Computed values

With DFT-r2SCAN, we obtain for a (110)-oriented surface of FeGa (space group Pm-3m) (10.2 Å thick) a mean nearest-neighbor separation of 2.540 angstrom, a z_max − z_min of the slab's atomic positions of 9.259 angstrom and a shortest interatomic distance of 2.471 angstrom.

Calculations on a (100)-oriented surface of YAgTe2 (space group P-421m) (10.4 Å thick) with DFT-PBEsol yield a mean nearest-neighbor separation of 2.798 angstrom, a z_max − z_min of the slab's atomic positions of 10.44 angstrom and a shortest interatomic distance of 2.681 angstrom.

With PBE+D3(BJ), we obtain for a 2D sheet of CdBiO2Cl (space group P21/m) (1-layer-thick film) a mean nearest-neighbor separation of 2.233 angstrom, a thickness d from the bottommost to the topmost atom of 6.057 angstrom, an a-axis lattice constant of 4.262 angstrom and a b-axis lattice constant of 7.522 angstrom.

With DFT-PBE, we obtain for a (010)-oriented surface of CdHg2ZnS4 (space group Cm) (10.3 Å thick) a mean nearest-neighbor separation of 2.434 angstrom, a z_max − z_min of the slab's atomic positions of 8.784 angstrom and a shortest interatomic distance of 2.290 angstrom.